Simulation summary

Compound; Symmetry; System; Functional; Remark; Result
Li⁺ + Cl⁻ ion-pair channel in gas-phase electron–LiCl collisions; -; -; PBE0-D3(BJ)//ωB97X-D3(BJ); not checked against measurements; thermochemical threshold energy at 0 K 6.67 eV
extra Mo atom in organosilicate glass (SiCOH) with one methyl group to three Si; -; charge q = +1, average of all cells; r2SCAN; "not checked against measurements; the glass is a bond-switching model"; barrier to migrate 10 Å from its lowest site 0.73 eV
OH adsorbed on Rh(111) precovered with 3.0 CH2CHCH2 per nm²; -; 1.01 nm² cell; rev-vdW-DF2; -; "net Bader charge on the adsorbate -0.47 e; work function change on adsorption 0.07 eV; highest harmonic wavenumber of the adsorbate 3522 cm-1"
amorphous SiO2 with 4.1 OH per nm²; -; "etch step (*O)SiF3 + HF(g) + HF(g) → *OH + HF(g) + SiF4(g) (HF breaking the last Si-O back bond, with a second HF as the proton's relay; once the site has reacted with 2 HF), at a site where one Si atom starts bonded to F at 1.56, F at 1.57, F at 1.57, O at 1.60 Å, 1.45 nm² cell"; transition-state theory on rev-vdW-DF2//r2SCAN+rVV10; "r2SCAN+rVV10 missed its lab check on barriers; a higher saddle may lie on the way; one patch of a glass that a learned potential made; one site of one small amorphous model; the products lie above the transition state; the surface is metastable, as it has a lower form"; "log10 of the rate constant of crossing the barrier in s⁻¹ (from the adsorbed state, 25 °C) -2.4; log10 of the rate constant of crossing the barrier in s⁻¹ (from the adsorbed state, 250 °C) 3.3; log10 of the rate constant of crossing the barrier in s⁻¹ (from the adsorbed state, 600 °C) 6.3"
gas-phase dissociation BiPh → Bi + Ph; -; -; B2GP-PLYP-D3(BJ)//ωB97X-D3(BJ); not checked against measurements; bond dissociation energy at 0 K 2.35 eV
gaseous Al(NMe2); -; name: (dimethylamido)aluminium; ωB97M-V without VV10//ωB97X-D3(BJ); not checked against measurements; mean static electronic polarizability 11.5 Å³
B-segregated Mo(110)/Ru(0001) coincidence interface; -; lowest-energy site, 1 solute atom per 1.05 nm², 15:16 coincidence of surface unit cells, 24.7° in-plane rotation, Ru strained by 3% and 0.9%; r2SCAN; an idealized interface, with no sites tried inside the Ru; "shortest B-Ru distance from the solute 1.99 Å; shortest B-Mo distance from the solute 2.12 Å; Bader charge of the B solute -0.46 e; Voronoi volume of the B solute 9.7 Å³"
interstitial fluorine in amorphous indium zinc oxide (In:Zn = 1:3); -; fluoride site in the -1 state, F–cation distances 2.00 Å (Zn), 2.36 Å (In), 2.47 Å (In), E_F at the CB edge, vs. ½F₂; r2SCAN; "a learned potential made the glass; not checked against measurements; one site in one model"; formation energy (charge -1) -2.85 eV
SiMe3(NMe2) adsorbed on β-Si3N4(0001) with 6.0 NH2 and 6.0 NH per nm²; -; molecular adsorption, coverage 0.67 nm⁻²; r2SCAN+rVV10; not checked against measurements; adsorption energy (negative if bound) -0.54 eV
ZrO₂ with the monoclinic P21/c structure, Lu acceptors on 18.8% of the cation sublattice, O-site vacancies (4.69%) providing charge compensation; -; zero pressure, one Zr₂₆Lu₆O₆₁ SQS; r2SCAN+rVV10; the monoclinic phase is strongly distorted; "mean Bader charge of Lu 2.21 e; mean Bader charge of Zr 2.67 e; mean Bader charge of O -1.36 e"
hcp Ru; P6₃/mmc; niobium at a substitutional site; r2SCAN; the same calculation in PBEsol missed its lab check; "relaxation volume 4.0 Å³; slope of the formation energy with tensile biaxial strain in the (001) plane -104 meV/%; slope of the formation energy with tensile strain under uniaxial stress along [100] -38 meV/%"
gas-phase dissociation BBr3(OMe2) → BBr3 + Me2O; -; -; CCSD(T)//ωB97X-D3(BJ); not checked against measurements; bond dissociation energy at 0 K 0.63 eV
unimolecular decomposition of SnH₂Cl₂(g) to SnHCl₂(g) and H(g); -; -; PBE0-D3(BJ)//ωB97X-D3(BJ); not checked against measurements; bond dissociation energy at 0 K 2.90 eV
clean m-HfO₂(1̄11); -; "surface O atom (bonded to 2 Hf, and to W of the adsorbate; level with the adsorbate-free surface's top heavy atom) beside intact adsorbed WF6, surface coverage 0.76 nm⁻²"; r2SCAN on r2SCAN+rVV10 geometries; at best metastable, as a reacted form is lower; "Bader charge of O (ground state) -1.13 e; Bader charge of O (with the core hole, counting its charge) -0.72 e"
underdense amorphous InGaZnO₄ of density 5.24 g/cm³; -; "O atom (neighbours Zn at 1.88 Å (which has 4 O), Zn at 1.93 Å (4 O), In at 2.01 Å (5 O); 2.99 Å from the defect) at an O vacancy holding one H (charge +1; as H on metal; the missing O was bonded to 2 In and 2 Zn; nearest metals In at 2.2 Å, Zn at 2.3 Å, Zn at 3.2 Å, In at 3.3 Å and Ga at 3.5 Å)"; r2SCAN; "such values missed their lab check; a learned potential made the glass; includes a lasting rearrangement of the glass"; "quadrupole coupling C_Q of ¹⁷O 5.55 MHz; field-gradient asymmetry η 0.40"
amorphous Al₂O₃ with a surface OH density of 7.2 nm⁻²; -; "surface Al atom (bonded to 4 O, and to F of the adsorbate; 1.4 Å below the adsorbate-free surface's top heavy atom) beside reacted MoF6 (split into F5MoO (with O from the slab, with no bond to the surface) and F (on Al)), surface coverage 0.90 nm⁻²"; r2SCAN ΔSCF on r2SCAN+rVV10 geometries; "its lab check passed, but had no case like this; one small patch, and a learned potential made the glass; the surface is metastable, as it has a lower form; includes a rearrangement of the slab; other products may be lower"; "core-level Al 2p3/2 binding-energy shift (relative to the substrate's own line) 0.37 eV; initial-state part of the Al 2p3/2 shift (relative to the substrate's own line) -0.11 eV; final-state (screening) part of the Al 2p3/2 shift (relative to the substrate's own line) 0.48 eV"